Calculated properties

Compound & Case & Functional & Remark & Result \\
\hline
amorphous sp²-BN & reaction B-N + H2 → B-H + H-N of one molecule with one B-N bond, breaking one 1.48 Å bond, chosen for its low saddle-point energy, between an attacked B with 3 N ligands and a leaving N linking 3 B at 102° and 143° to the bond & PBE0-D3(BJ) on r2SCAN+rVV10 geometries & the glass is a bond-switching model; the highest of 3 saddles; the H passes by way of another atom & calculated E$_{LUMO}$ − E$_{HOMO}$ at Γ for the TS cell 4.13 eV \\
adsorption system BHOC(CH$_3$)(CHC(CH$_3$)(O)) on rhodium (211) & - & rev-vdW-DF2 & this method missed its lab check; a bond is so stretched that an adsorbate may be little more than its pieces; some starts fell apart, so it may be short-lived & formation energy (gas-phase reference states: BH$_3$, H$_2$O, CH$_4$, H$_2$) 1.29 eV \\
short-circuited Ru(0001)/wurtzite Al$_{0.86}$Sc$_{0.14}$N(0001)/Ru(0001) capacitor & single-domain film 8 cation planes thick, atomically sharp interfaces, less abundant cation ordered in zigzag chains, hexagonal close-packed ruthenium strained to match the film & r2SCAN+rVV10 & this method missed its lab check; includes any change in the interface's bonding & Φ$_n$(P away from electrode) − Φ$_n$(P toward electrode) -0.33 eV; change in electron Schottky barrier height on polarization reversal, scaled to a thick film (P away from minus toward the electrode) -0.32 eV; effective interfacial screening length -0.012 Å \\
amorphous 4:2:3 indium-gallium-zinc oxide & Zn atom (bonded to 4 O at 1.95 to 2.01 Å), quenched, defect-free, sample ID 6 & r2SCAN & such values missed their lab check; a learned potential made the glass & ⁶⁷Zn quadrupolar coupling constant C_Q 10.7 MHz; asymmetry parameter η of the electric field gradient tensor 0.81 \\
the gas-phase reaction Hf(MeCp)(NMe2)3 → Hf(MeCp)H(NMe2)2 + MeN=CH2 & - & ωB97M(2)//PBE0-D3(BJ) & not checked against measurements & enthalpy change of the reaction at 298 K 181.5 kJ mol⁻¹ \\
gaseous FeF3 & name: iron trifluoride & binary-encounter-Bethe (BEB) theory on Hartree-Fock orbitals with an ωB97M-V threshold & not checked against measurements; Hartree-Fock's electronic state may differ from DFT's & electron-impact ionisation rate coefficient for Maxwellian electrons at kT = 2 eV 1.3e-17 m³/s; electron-impact ionisation rate coefficient for Maxwellian electrons at kT = 3 eV 2.2e-16 m³/s; electron-impact ionisation rate coefficient for Maxwellian electrons at kT = 5 eV 2.6e-15 m³/s; electron-impact ionisation rate coefficient for Maxwellian electrons at kT = 10 eV 2.2e-14 m³/s \\
Cl_ad on the Si-terminated surface of (210)-oriented TiSi (cell edges b < c < a) & - & RPBE//rev-vdW-DF2 & the same calculation in rev-vdW-DF2 missed its lab check & energy of adsorption (negative = exothermic) -3.31 eV; formation energy referenced to gas-phase HCl and H$_2$ -1.11 eV \\
CCHCH$_2$CCCHCHC(a) → CHCHCCCH$_2$CHC(a) + C(a) on the iridium (111) surface & - & rev-vdW-DF2 & not checked against measurements & ΔE of reaction with adsorbates at infinite separation 0.31 eV \\
β-Si$_3$N$_4$(0001) (NH$_2$: 6.0 nm⁻², NH: 6.0 nm⁻²) & band of the N-H stretch of NH bonded to two Si (one mode per cell) at the reacting site after the step N-H* + MoCl5 → N-MoCl4* + HCl, 1.5 nm² surface cell & PBEsol & such values missed their lab check in r2SCAN+rVV10; the product may have lower forms & harmonic vibrational wavenumber ν̃ 3367 cm⁻¹ \\
a-In-Ga-Zn-O (In:Ga:Zn = 10:1:1) containing an O_i defect & charge 0, as a peroxide ion, with O bonded to In at 2.23 Å, In at 2.25 Å, and O bonded to Zn at 1.97 Å, In at 2.26 Å, In at 2.41 Å & r2SCAN & a learned potential made the glass & bond length d(O-O) 1.470 Å; highest harmonic vibrational frequency of the defect atoms (host fixed) 900 cm⁻¹; mean q$_{Bader}$ of that O -0.71 e \\
BH$_2$OC(CF$_3$)(CHC(CF$_3$)(O))(ads) → BHOC(CF$_3$)(CHC(CF$_3$)(O))(ads) + H(ads) on Ru(0001) & - & rev-vdW-DF2 & this method missed its lab check; DFT didn't follow the whole path & E$_a$ from the adsorbed reactant 0.08 eV; TS energy vs. gas-phase reactant -3.11 eV \\
hydroxylated low-quartz SiO$_2$(0001) with 9.7 × 10^14 cm⁻² geminal silanols, after adsorbing 5.6 × 10^14 cm⁻² HF & 1.44 nm² supercell & r2SCAN+rVV10 & - & mean net atomic charge (Bader) of added H with 1 O neighbours 0.63 e; ⟨d(H–O)⟩ for added H bonded to 1 O 0.985 Å \\